Calculated properties

formula, symmetry, method, result
Ga2Al3P2Sb3, R3m, DFT-PBEsol, elastic constant C13 32.49 GPa; elastic constant C33 128.1 GPa; elastic constant C44 30.04 GPa; Poisson's ratio (Hill average) 0.264; Vickers hardness (empirical estimate) 5.329 GPa; longitudinal speed of sound in a polycrystal 5.081 km/s
ScS, "P-6m2, no. 187", DFT-PBEsol, elastic constant C13 60.77 GPa; elastic constant C33 252.5 GPa; elastic constant C44 85.25 GPa; Poisson's ratio (Hill average) 0.239; longitudinal speed of sound in a polycrystal 7.316 km/s; transverse speed of sound in a polycrystal 4.287 km/s
Ga5P4Sb, "I-4m2, no. 119", DFT-PBEsol, elastic constant C13 54.04 GPa; elastic constant C33 120.0 GPa; elastic constant C44 56.70 GPa; Poisson's ratio (Hill average) 0.247; Vickers hardness (empirical estimate) 7.010 GPa; longitudinal speed of sound in a polycrystal 5.501 km/s
WVTiC3, P-6, hybrid DFT (HSE06), elastic constant C13 116.7 GPa; elastic constant C33 834.6 GPa; elastic constant C44 124.2 GPa; largest spin moment on one atom 1.068 μB; Poisson's ratio (Hill average) 0.241; longitudinal speed of sound in a polycrystal 7.771 km/s